First-principles data

* SiO$_{2}$(101) (α-cristobalite, 4.9 single silanols/nm²), band of the Si-O stretch of OH bonded to Si (mixed with the motion of the slab's own bonds; the lower in wavenumber of 2 such; 3 modes per cell) at the reacting site after the step O-SiMe3* + MoO2Cl2 → O-MoO2Cl* + SiMe3Cl (earlier: SiMe3(NMe2) binds at O-H and loses NMe2 as HNMe2), computational cell 1.6 nm² in area: r2SCAN+rVV10 (remark: not checked against measurements; the product may have lower forms) IR intensity per cell with the field normal to the surface 160 km/mol